Compound; Symmetry; System; Method; Minimum S-O distance [Å]; d(S–V_O) with the vacancy at the nearest ideal O site [Å]
IrO2; P4_2/mnm; S interstitial migration, S substituting for O and displacing it when at rest, top saddle along the 3D diffusion path, S bonded to 1 O, host O shifted off ideal lattice positions; r2SCAN meta-GGA; 1.46; 0.54